- NbSi2, (0001) film, about 9 Å thick: PBE DOS within ~0.2 eV of EF 0.768 states/eV per atom
- In4Ga3BAl2Sb10 in C2: r²SCAN V/N 30.2 Å^3/atom
- ordered Sn0.5Ge0.5Se2 in P-3m1, Sn-site Al, 1 in 4: rev-vdW-DF2 substitution energy -0.82 eV
- AsO8PSc2 in I-4m2: SevenNet-0+D3(BJ) (machine-learned potential) Voigt–Reuss–Hill shear modulus 67.29 GPa, Hill-averaged Young's modulus 176.4 GPa, highest Γ-point phonon frequency of the simulation cell 1009 cm^-1, energy of mixing ΔE_mix (reference states: ScPO4 and ScAsO4, both in space group I41/amd) 5.448 meV per atom, VRH Poisson's ratio 0.311, longitudinal sound speed in the polycrystalline material 7.813 km s⁻¹
- (001)-oriented manganese tungstate surface in P2/c, 10.0 Å film: PBE+U (remark: doubtful: it includes the strain energy of another functional's geometry) surface energy σ 0.88 J m⁻²
- Al5Rh in Amm2, neutral Rh-on-Al antisite defect (site 3 of 5), 36-atom cell, Rh-rich: PET-OMAD-S (machine-learned potential) defect formation enthalpy ΔHf -2.38 eV
- HfSnSi2O8 in Immm: MACE-MPA-0 (machine-learned potential) V/N 10.2 Å^3/atom
- Mo2Nb in P-3m1, Nb-site Ta, 1 in 9: PBEsol DOS within ~0.4 eV of EF 0.895 states/eV per atom
- molybdenum trisulfide in Imma, neutral Mo-on-S antisite defect (2-fold site), 32-atom cell, Mo-rich: PET-MAD-S 1.6 (machine-learned potential) defect formation enthalpy ΔHf 2.43 eV
- Cs2NaAlCl6 in Fm-3m, neutral Cl vacancy, 30-atom cell: PBEsol computed largest energy gap near the Fermi level 2.874 eV, computed gap between the highest occupied and lowest unoccupied levels 0.101 eV
- 2H-tungsten ditelluride, Te-site Bi, 1 in 16: r²SCAN+rVV10 (remark: doubtful: it includes the strain energy of another functional's geometry) substitution energy 1.68 eV
- Al4CuPt in Cmme: PBE DOS within ~0.4 eV of EF 0.395 states/eV per atom
- RhCoAl2 in P4/mmm, Cu substituting for Rh, 1 in 8: MACE-MPA-0 (machine-learned potential) substitution energy 1.73 eV
- Al2CuPt in P4mm, Pt-site Au, 1 in 8: BLYP DOS within ~0.4 eV of EF 0.321 states/eV per atom
- γ-brass Ir2Zn11, Ir-site Fe, 1 in 4: PBEsol unit-cell parameter a 8.954 Å, average bond length at the dopant site (12 nearest neighbors) 2.587 Å, volume change per atom -1.176 %
- rock-salt HfN in Fm-3m, neutral Hf vacancy, 32-atom cell: r²SCAN DOS within ~0.4 eV of EF 0.277 states/eV per atom